Q: What does r2SCAN give for Ti₆Ta₂Mo (11-20) (P-3) (thickness t = 7.8 Å)?
A: The average DOS within approximately ±0.2 eV of the Fermi level is 1.249 states/eV per atom.

Task: estimate the PBEsol result for the (10-10) surface of NiCuAl4 (P-3m1) (4.9 Å film).
Answer: average DOS within approximately ±0.2 eV of the Fermi level 0.519 states/eV per atom

Task: estimate the r2SCAN+rVV10 result for La₃NiSn (10-10) (P6₃/mmc) (thickness t = 6.4 Å) (remark: doubtful).
Answer: average DOS within approximately ±0.2 eV of the Fermi level 0.989 states/eV per atom

Task: estimate the HSE06 result for BaRh₂Zn (11-20) (R3m) (thickness t = 10.9 Å).
Answer: average DOS within approximately ±0.2 eV of the Fermi level 0.494 states/eV per atom

Task: estimate the r2SCAN result for RhCo (10-10) (P-3m1) (thickness t = 4.5 Å) (remark: doubtful: this method may have relaxed the cell to another structure than the given one).
Answer: average DOS within approximately ±0.2 eV of the Fermi level 1.027 states/eV per atom, spin polarization P close to the Fermi level -37.75 % and largest single-site spin moment (m_max) 2.127 Bohr magnetons

Q: What does rVV10 give for FeW₃ (110) (Fm-3m) (thickness t = 4.4 Å)?
A: The average DOS within approximately ±0.2 eV of the Fermi level is 1.219 states/eV per atom, the spin polarization P close to the Fermi level is 20.87 % and the largest single-site spin moment (m_max) is 1.407 Bohr magnetons.

Q: What does PBEsol give for Hf₃Si (100) (I-4) (thickness t = 10.8 Å)?
A: The average DOS within approximately ±0.2 eV of the Fermi level is 0.904 states/eV per atom.

Q: What does PBEsol give for the (10-10) surface of Sc4RuZnGa2 (R-3m) (4.0 Å film)?
A: The average DOS within approximately ±0.2 eV of the Fermi level is 0.988 states/eV per atom.

Q: What does r2SCAN+SOC give for the (110) surface of Sc2HfIn (P4/mmm) (4.6 Å film)?
A: The average DOS within approximately ±0.2 eV of the Fermi level is 0.956 states/eV per atom.

Task: estimate the PBEsol result for the (111) surface of Ti3Ga (Pm-3m) (11.5 Å film).
Answer: average DOS within approximately ±0.2 eV of the Fermi level 1.467 states/eV per atom

Q: What does BEEF-vdW give for the (110) surface of ScZrRuCo (F-43m) (6.7 Å film) (remark: doubtful)?
A: The average DOS within approximately ±0.2 eV of the Fermi level is 1.003 states/eV per atom.

Q: What does HSE06 give for the (10-10) surface of D019 Fe3Ge (P63/mmc) (8.8 Å film)?
A: The average DOS within approximately ±0.2 eV of the Fermi level is 0.323 states/eV per atom, the spin polarization P close to the Fermi level is -31.28 % and the largest single-site spin moment (m_max) is 3.050 Bohr magnetons.

Q: What does HSE06 give for Au₂GeSb (11-20) (R-3m) (thickness t = 7.9 Å)?
A: The average DOS within approximately ±0.2 eV of the Fermi level is 0.375 states/eV per atom.

Q: What does HSE06 give for Ti₂TaRu₆Al₃ (10-10) (P-3m1) (thickness t = 3.7 Å)?
A: The average DOS within approximately ±0.2 eV of the Fermi level is 0.419 states/eV per atom.

Task: estimate the BLYP result for YPd₂Si (11-20) (P6₃/mmc) (thickness t = 10.6 Å).
Answer: average DOS within approximately ±0.2 eV of the Fermi level 0.601 states/eV per atom

Q: What does HSEsol give for a (101)-oriented film of RhSn₂ (≈11 Å thick, Sn → Ga substitution at the outermost Sn sites)?
A: The average DOS within approximately ±0.2 eV of the Fermi level is 0.421 states/eV per atom.

Q: What does HSEsol give for Mo₃RuCo₂Si₃ (11-20) (P3m1) (thickness t = 5.9 Å)?
A: The average DOS within approximately ±0.2 eV of the Fermi level is 0.423 states/eV per atom.

Q: What does BEEF-vdW give for NiTa2S6 (C2/m)?
A: The average DOS within approximately ±0.2 eV of the Fermi level is 0.147 states/eV per atom.

Q: What does GAM give for the (001) surface of TiGe (Cmcm) (12.8 Å film)?
A: The average DOS within approximately ±0.2 eV of the Fermi level is 0.524 states/eV per atom.

Task: estimate the v2-sregTM result for a (001)-oriented film of YSc₂Te₄ (ca. 13 Å thick, in the ordered crystal's own setting, outermost Te sites occupied by S).
Answer: average DOS within approximately ±0.2 eV of the Fermi level 0.580 states/eV per atom

Q: What does MS1 give for SrScP (100) (P4/nmm) (thickness t = 16.6 Å)?
A: The average DOS within approximately ±0.2 eV of the Fermi level is 0.758 states/eV per atom.

Task: estimate the WC result for V₈Ru (I4/mmm).
Answer: average DOS within approximately ±0.2 eV of the Fermi level 1.256 states/eV per atom

Task: estimate the TASK result for the (001) surface of CV2 (Pbcn) (7.5 Å film).
Answer: average DOS within approximately ±0.2 eV of the Fermi level 0.462 states/eV per atom

Task: estimate the r2SCAN result for a (110)-oriented film of TiRuIrAl (≈11 Å thick, Al → Ga substitution at the outermost Al sites).
Answer: average DOS within approximately ±0.2 eV of the Fermi level 0.450 states/eV per atom